DFT results

crystal  case  method  remark  segregation energy from its most stable site in bulk Rh (negative if bound) [eV]
Li diffusion along the Σ11 [1-10] symmetric tilt boundary with a (113) boundary plane in fcc Rh  -  DFT (r2SCAN)  this method missed its lab check  -0.13
Cl diffusion along the coincidence interface of Rh(111) with TiN(001)  matched at 16:11 surface cells, rotated by 4.3°, TiN strained by 2.4% and -0.8%  DFT (r2SCAN)  this method missed its lab check; an idealized interface  -1.68
Bi diffusion along the coincidence interface of Rh(111) with Al-terminated α-Al2O3(0001)  matched at 3:1 surface cells, rotated by 30°, Al2O3 strained by -2.2% and -2.2%  DFT (PBEsol)  the same calculation in r2SCAN missed its lab check; an idealized interface; the cell's two interfaces act on each other across the thin layer  -1.32
N interface diffusion at the Rh(111) ∥ TaN(0001) CSL interface (WC-type TaN, Ta termination)  matched at 16:13 surface cells, rotated by 13.9°, TaN strained by 1.5% and 1.5%  RPBE  the same calculation in r2SCAN missed its lab check; an idealized interface  -2.10
interphase-boundary diffusion of Au along coincidence-matched Rh(111)/O-terminated α-quartz SiO2(0001)  matched at 13:4 surface cells, rotated by 13.9°, SiO2 strained by -1.5% and -1.5%  RPBE  the same calculation in r2SCAN missed its lab check; an idealized interface  -0.84
C diffusion along the coincidence interface of Rh(111) with two sheets of graphene  matched at 13:16 surface cells, rotated by 13.9°, graphene strained by -1.6% and -1.6%  rev-vdW-DF2  the same calculation in r2SCAN missed its lab check; an idealized interface  -0.41
lateral Ta transport along the coincidence interface of the (111) face of Rh with the Si-terminated (111) face of 3C-SiC  matched at 4:3 surface cells, rotated by 30°, SiC strained by 0.7% and 0.7%  DFT (r2SCAN)  this method missed its lab check; an idealized interface  -0.11